Computed values

Calculations on MnCaBaSe3 in Cmcm, orthorhombic with r2SCAN yield an average spin moment ms per Mn site including the moments it induces of 4.92 μ_B.

Calculations on Li3La2NpS6 in C2/m with r2SCAN yield a DOS effective mass md* of the conduction band of 1.3 m_0, an effective conduction band density of states (300 K) of 3.9e+19 per cm³, an E(next same-spin CB) − E(lowest CB) of 0.33 eV, an effective mass of a hole (m*h) of 16 m_0, a m*_DOS,h of 9.3 m_0 and a VB effective density of states at 300 K of 7.1e+20 per cm³.

Calculations on iridium-193 Mössbauer spectra of Ir2W in Cmcm, orthorhombic with r2SCAN yield an average Mössbauer isomer shift (IS) referenced to iridium metal of 0.53 mm/s.

With r2SCAN, we obtain for Ga3LaGe in Cmcm, orthorhombic a Re(ε) at 633 nm of -2.4 and an imaginary dielectric function ε2(633 nm) of 32.

Calculations on Pd4LaTe2 in P42/mnm, tetragonal with r2SCAN yield a σ_abs/V for a small spherical nanoparticle in water at λ = 400–700 nm of 17 μm²/μm³ and a σ_abs/V for a small spherical nanoparticle in water at λ = 700–1350 nm of 5.1 μm²/μm³.

With r²SCAN+rVV10, we obtain for C5H3N2S2 in P21, monoclinic a shear modulus of 6.5 GPa, a Young's modulus (Y) of 17.0 GPa, a Poisson's ratio (μ) of 0.31, a density of 1.86 g/cm3, an incompressibility K of 14.1 GPa and a universal elastic anisotropy (AU) of 8.8.

With r2SCAN, we obtain for Sc2ZnGe2 in P4/mbm a number of 4p electrons per germanium atom in filled states of 3.3 and a mean energy of the filled germanium 4p states measured from the Fermi level of -3.34 eV.

Calculations on In4Ag9Ba in I4/mcm, tetragonal with r2SCAN yield an orbital-resolved DOS at EF for Ba 5d (eV⁻¹ per Ba atom) of 0.67, an orbital-resolved DOS at EF for Ag 4d (eV⁻¹ per Ag atom) of 0.062, an orbital-resolved DOS at EF for In 5s (eV⁻¹ per In atom) of 0.084 and an orbital-resolved DOS at EF for In 5p (eV⁻¹ per In atom) of 0.87.